| Compound | Space group | Case | Method | Remark | Result |
|---|---|---|---|---|---|
| BiInSb4Te9 | Cm | - | PET-MAD-S 1.6+D3(BJ) (machine-learned potential) | - | lowest optical phonon at the zone centre (negative if imaginary) 37.08 cm⁻¹ |
| rutile HfO2 | - | (001) surface, slab thickness = 6.4 Å | PBE | - | mean distance to the nearest neighbour 1.958 Å; distance between the film's outermost nuclei 4.991 Å; shortest distance between two atoms 1.935 Å |
| Ni1 Pd1 Pt2 | Pmmm, No. 47 | - | PBEsol | - | density of states within about 0.2 eV of the Fermi level 1.627 states/eV per atom; mean Fermi velocity 2.667 10⁵ m/s; spin polarisation near the Fermi level -39.58 %; largest spin moment on one atom 0.865 μB |
| C | - | N substituting for C in a sheet, 1 in 32 | BLYP | - | work function 3.0 eV |
| TaVO4 | Cmmm | - | PBEsol | - | density of states within about 0.2 eV of the Fermi level 0.560 states/eV per atom; spin polarisation near the Fermi level 89.13 %; largest spin moment on one atom 1.365 μB |
| Mg1 O1 | - | slab cut parallel to the (0001) plane, ~11 Å thick | MS2 | - | ionization potential 5.7 eV |
| ordered GaSb0.75As0.25 | P-43m, No. 215 | - | PBE | - | volume 28 Å³ per atom |
| Ge2 W1 | I4/mmm, No. 139 | (001) surface, slab thickness = 16.6 Å | PBE | - | mean distance to the nearest neighbour 2.699 Å; distance between the film's outermost nuclei 15.25 Å; shortest distance between two atoms 2.677 Å |
| S4 Sn1 Ti1 | P2/m, No. 10 | freestanding sheet, 1 ML | vdW-DF-cx | - | cleavage energy 0.4 J/m² |
| Mo1 S3 Se2 Te1 W2 | - | freestanding sheet | HSE06@PBE | doubtful | electron affinity 3.2 eV |
| Cd3 Hg3 S1 Se2 Te3 | Cm, No. 8 | - | PET-OMat-S (machine-learned potential) | - | volume 33 Å³ per atom |
| rocksalt CdS | - | substitutional manganese on the cadmium site, 1-in-16 replacement | PET-OMat-S (machine-learned potential) | - | substitution energy 0.1 eV |
| MgCuSn | F-43m | (110) surface, 4.4 Å film | LDA | doubtful | density of states within about 0.2 eV of the Fermi level 0.525 states/eV per atom |
| Y2ScAlO6 | R-3 | - | PBEsol | - | lattice constant a 5.464 Å; lattice constant c 13.04 Å; density 5.109 g/cm³; mean distance to the nearest neighbour 1.985 Å; shortest distance between two atoms 1.906 Å |
| Nb1 Se4 W1 | P-6m2, No. 187 | substitutional molybdenum on the tungsten site, 1-in-4 replacement | LDA | - | density of states within about 0.4 eV of the Fermi level 0.398 states/eV per atom |
| Si1 Ti1 | Cmmm, No. 65 | (100) surface, slab thickness = 3.7 Å | LDA | doubtful | density of states within about 0.2 eV of the Fermi level 1.146 states/eV per atom |
| Al5 Ga1 Sb6 | Cm, No. 8 | (010) surface, slab thickness = 19.8 Å | PBE+D3(BJ) | - | ionization potential 4.6 eV |
| As5 Ga3 In3 P1 | R3, No. 146 | substitutional cadmium on the indium site (site 3 of 3), 1-in-12 replacement | PET-OMat-S (machine-learned potential) | - | substitution energy 0.5 eV |
| Sc2 Se1 Te2 | - | neutral selenium-on-tellurium antisite (6-fold site) in a sheet, calculated in a cell of 35 atoms | PBEsol | - | height between the outermost atoms 6.659 Å; mean outward shift of the defect site's first shell of neighbours -0.112 Å; largest shift of a host atom 0.122 Å |
| S1 Si1 Zr1 | P4/nmm, No. 129 | - | r²SCAN | - | energy of formation -1.4 eV per atom |
| Cd2 Ge1 Li4 O8 Si1 | Pm, No. 6 | neutral vacant cadmium site (site 1 of 2), calculated in a cell of 32 atoms | PBE | - | net spin moment of the cell 2 μB; largest spin moment on one atom 0.327 μB |
| TlSe-type TlInS2 | - | (100) surface, slab thickness = 7.7 Å | r²SCAN+rVV10 | - | electron affinity 4.6 eV |
| C2 Nb1 Ti1 | R-3m, No. 166 | (11-20) surface, slab thickness = 4.6 Å | PBE | doubtful: it includes the strain energy of another functional's geometry | surface energy 3.5 J/m² |
| Mg2SnO4 | Pbam | (100) surface, 5.2 Å film | PBE | - | ionization potential 6.6 eV |